## C5OsSe5 (#15)
rVV10 results
atomic volume: 25 Å³ per atom

## Ta2Se3 (P21/m), -3% biaxial strain in the (001) plane
r²SCAN results
density of states N(E) averaged over approximately EF ± 0.2 eV: 0.393 states/eV per atom
strain energy: 16.73 meV/atom
avg. in-plane stress (+ = tension): -4.650 GPa

## Hf2ZrMo3N6 (#189)
HSE results
remark: doubtful: it includes the strain energy of another functional's geometry
E_f: -1.0 eV per atom

## ordered In0.8Ga0.2As (#82)
GGA-PBEsol results
lowest zone-center optical phonon frequency (negative if imaginary): 60.12 1/cm

## Cd3Sn3Se5Te (#12)
GGA-PBEsol results
atomic volume: 25 Å³ per atom

## Nb6FeBi2 (#189), (11-20) in-plane biaxial strain of -4.5%
MACE-MPA-0 (machine-learned potential) results
atomic volume: 19 Å³ per atom

## Sc2MnNi3 (#65), uniaxial [001] strain of -0.8%
MACE-MPA-0 (machine-learned potential) results
atomic volume: 14 Å³ per atom

## MgHf2C (#160)
HSE results
computed band gap: 0.0 eV

## GeTeS4 (P2/m)
DFT-LDA results
density of states N(E) averaged over approximately EF ± 0.2 eV: 0.126 states/eV per atom

## TiNbCo6 (#225)
GGA-PBEsol results
Poisson's ratio from the Hill-averaged bulk and shear moduli: 0.273
polycrystalline longitudinal elastic wave velocity vl: 6.866 km s⁻¹
transverse acoustic velocity vT in polycrystalline form: 3.838 km s⁻¹
Debye temperature from elastic wave velocities: 568.0 K

## InYAl2N4 (#156)
GGA-PBEsol results
density: 4.846 g/cm³
mean NN distance: 1.984 Å
a: 3.371 Å
c lattice constant: 10.93 Å
mean Y-site bond distance (CN = 4): 2.171 Å

## CaPb2 (#166)
PET-MAD-S 1.6 (machine-learned potential) results
E_f: -0.4 eV per atom